Simulation summary

r²SCAN gives CrLu$_{7}$Gd$_{8}$O$_{24}$ (space group No. 2) a volume of 13 Å³/atom. a hydrogen-like model (on r2SCAN's band mass) gives interstitial Ag in ScGa3N4 (space group Cm) (remark: a hydrogen-like estimate) a defect's donor level by DD-RSH-CAM, below the conduction-band bottom of 0.02 eV. r²SCAN predicts that a CuNaSe$_{2}$(100) slab (space group No. 58) has a surface energy of 0.3 J/m2. r²SCAN predicts that Sc$_{21}$N$_{11}$ (space group No. 146) (spin-unpolarized) has a volume of 16 Å³/atom. r²SCAN predicts that Co$_{3}$La$_{2}$SrO$_{9}$ (space group No. 2) has a shear modulus of 70 GPa and a Young's modulus of 185 GPa. G0W0 with spin-orbit coupling gives Al$_{2}$ZnGeN$_{4}$ (space group No. 121) a computed band gap of 4.6 eV. r2SCAN+rVV10 gives Ga$_{5}$CuSe$_{8}$ (space group No. 111) a density of 5.29 g/cm³, an energy above competing phases of 0 meV/atom and a cohesive energy of 3.58 eV/atom. r²SCAN predicts that Zn$_{3}$Pd$_{4}$Ti (space group No. 139) has a density of 9.73 g/cm³, an energy above competing phases of 6 meV/atom, a cohesive energy of 3.78 eV/atom and a states at Fermi level of 0.27 per eV per atom. r2SCAN+D4 predicts that the (001) surface of ErSeI (space group Pmmn) has a surface energy of 0.1 J/m2. r²SCAN gives Co2InSn (space group Fm-3m) a bulk modulus of 141 GPa. r²SCAN gives a Mo$_{2}$Gd$_{2}$O$_{7}$(111) slab (space group No. 227) a surface energy of 1.1 J/m2. r²SCAN gives the F interstitial in theta-TaN (space group No. 187) a binding energy of one added F atom of -0.95 eV, a volume that one added F atom takes up of 10.4 Å³ and a change of the cell's net moment with one F atom added of 0.00 μB. a constant relaxation time in r2SCAN with spin-orbit coupling predicts that ZnBa$_{2}$As$_{2}$ (space group No. 72) (temperature: 300, doping: 20) has a Seebeck coefficient with 10²⁰ electrons per cm³ at 300 K from the bands alone of -103 μV/K and a Seebeck coefficient with 10²⁰ holes per cm³ at 300 K from the bands alone of 238 μV/K. r²SCAN gives Ru$_{2}$Mn$_{2}$Cu$_{3}$CaO$_{12}$ (space group No. 201) a formation energy of -1.5 eV/atom. HSE06 predicts that Nd$_{2}$BaS$_{4}$ (space group No. 122) (remark: 4f moments left out) has a magnetic moment of 0.0 μB/atom. r²SCAN predicts that 6-MnP$_{4}$ (space group No. 2) has a computed band gap of 0.7 eV. When MnP4 (P-1) is measured, the band gap is 0.54 eV (triclinic 6-layer (6L), single crystal, 300 to 420 K, thermal gap, twice the resistivity activation energy, resistivity vs temperature).